First-principles data

reaction RuH2(PF3)4(g) → Ru(s) + 4 PF3(g) + H2(g) | CCSD(T) with measured sublimation enthalpies | Δ_rH(298 K): 2.31 eV
the reaction Mo(CH2CHCH2)Cp(CO)2(g) + 3 CH3CH(CH3)OH(g) → Mo(s) + 3 CH3C(CH3)O(g) + 8/3 CH3CHCH2(g) + 2 CO(g) | CCSD(T) with measured sublimation enthalpies | Δ_rH(298 K): 1.46 eV